{"compound": "AgInP2Se6", "space_group": "P-31c, no. 163", "system": "nanosheet, 4-layer", "method": "mBEEF", "conduction band minimum below the vacuum level [eV]": 4.66}